Computed values

Crystal  Case  Method  Remark  Infrared intensity (per cell, field normal to the surface) [km/mol]
α-cristobalite SiO2(101) surface with 4.9 NH2/nm²  band of the wag of NH2 bonded to Si (mixed with the Si-N stretch of NH2 bonded to Si; 2 modes per cell) at the reacting site after the step N-H* + HfCl4 → N-HfCl3* + HCl, cell covering 1.6 square nanometres  DFT (PBEsol)  not checked against measurements; one of several forms of this termination; the product may have lower forms; less sure, as it couples to atoms that were held  12